Simulation summary

Task: estimate the SCAN result for BiSbSTe₂ [P2/m, #10] (remark: doubtful: it includes the strain energy of another functional's geometry).
Answer: formation energy -0.19 eV atom⁻¹

Task: estimate the SevenNet-0 (machine-learned potential) result for barium hexafluoroiridate(IV) (BaIrF₆) [R3̄m, #166].
Answer: formation energy -2.43 eV atom⁻¹

Q: What does r²SCAN+SOC give for SnPb₃S₃Se [Pmmm, #47]?
A: The formation energy is -0.52 eV atom⁻¹.

Q: What does OFR2 give for TaMo₅Ir₂ [P4̄m2, #115] (remark: doubtful: it includes the strain energy of another functional's geometry)?
A: The formation energy is -0.17 eV atom⁻¹.

Task: estimate the r²SCAN+D3(BJ) result for KBrI2 [P63/mmc].
Answer: formation energy -1.04 eV atom⁻¹

Q: What does rVV10 give for Ga₂SeS₄ [C2/m, #12]?
A: The formation energy is -0.51 eV atom⁻¹.

Q: What does WC give for yttrium niobate (YNbO₄) [F4̄3m, #216]?
A: The formation energy is -2.99 eV atom⁻¹.

Task: estimate the LDA result for Ti2AgGa [Fm-3m] (remark: doubtful: it includes the strain energy of another functional's geometry).
Answer: formation energy -0.21 eV atom⁻¹

Q: What does PBEsol give for HfZrTi2As2 [I4mm]?
A: The formation energy is -1.02 eV atom⁻¹.

Q: What does PBEsol give for zinc silicate-II?
A: The formation energy is -2.10 eV atom⁻¹.
Measurements on Zn2SiO4 (R-3) find a formation enthalpy of -2.4233 eV/atom (298 K).

Task: estimate the PBEsol result for V₃Ta₂WC₆ [P4mm, #99].
Answer: formation energy -0.44 eV atom⁻¹

Task: estimate the PET-OMAD-S (machine-learned potential) result for Ti3Ta2NbW3Al3 [Cmm2].
Answer: formation energy -0.23 eV atom⁻¹